PBEsol run on Ni₂MoMgC [P4/mmm, No. 123], keeping the MgFeNi₂C lattice finished: frequency of the lowest Γ-point optical mode (negative values denote imaginary frequencies) = -241.2 1/cm
SCAN+rVV10 run on NbTlOBr₄ [C2, No. 5], at 4 gigapascals finished: computed direct band gap = 1.398 eV
SevenNet-l3i5 (machine-learned potential) run on ScLiSTe [Cc, No. 9] finished: formation energy from the elements = -1.34 eV atom⁻¹
r2SCAN run on SnPbSSe [P2/m, No. 10], (010) in-plane biaxial strain of -1.6% finished: lattice parameter a = 7.231 angstrom, b = 4.300 angstrom, unit-cell parameter c = 7.233 angstrom, density = 6.844 g/cm3, average nearest-neighbour interatomic distance = 2.936 angstrom, distance from sulfur to the closest atom in its first coordination shell = 2.918 angstrom
r2SCAN run on NaH₂I [Pmmn, No. 59] finished: average high-frequency dielectric constant = 2.355, n∞ (orientational average) = 1.535
PBEsol run on TaRu3 [I4/mmm] finished: e-ph resistivity at 300 K (I ∥ ab) = 17.01 μΩ cm, ρph(300 K) along c = 15.42 μΩ cm, electron-phonon coupling constant λ = 0.687, electron MFP at 300 K = 4.120 nm
mBEEF run on Ta2CuAl3 [R-3m] finished: mean atomic volume = 14.6 Å^3/atom
r2SCAN run on BiMgBaF [P4/nmm, No. 129], +2% equibiaxial strain in (001), other strain components zero finished: static εr = 17.5